First-principles data

amorphous InGaZnO4 cooled from the melt at 270 K/ps, In atom (bonded to 5 O; 3.46 Å from the defect) at an O vacancy holding one H (charge +1; as H on metal; the missing O was bonded to 2 In and 2 Zn; nearest metals Zn at 1.7 Å, Zn at 2.0 Å, In at 2.1 Å, In at 3.0 Å and In at 3.5 Å)
functional: r2SCAN meta-GGA
remark: such values missed their lab check, which had only other elements; a learned potential made the glass
nuclear quadrupole interaction constant C_Q(¹¹⁵In): -224 MHz
electric field gradient asymmetry parameter: 0.78